gas-phase dissociative ionization e⁻ + Ir(hfac)(CO)2 → Ir(CO)2 + hfac⁺ (rearranged) + 2 e⁻, hfac: hexafluoroacetylacetonato by B2GP-PLYP-D3(BJ)//ωB97X-D3(BJ) (remark: not checked against measurements) → thermochemical threshold energy at 0 K 14.95 eV
Cu3SbSe4 (space group I-42m, tetragonal), crystal structure from r2SCAN by PBEsol + Boltzmann transport with a constant mean free path (remark: the same calculation in r2SCAN missed its lab check) → ordinary weak-field Hall coefficient at 295 K (negative if electron-like) (field along a) 12.9 ×10⁻¹⁰ m³/C, ordinary weak-field Hall coefficient at 295 K (negative if electron-like) (field along c) 0.718 ×10⁻¹⁰ m³/C, ordinary weak-field Hall coefficient at 295 K (negative if electron-like) (averaged over directions) 8.87 ×10⁻¹⁰ m³/C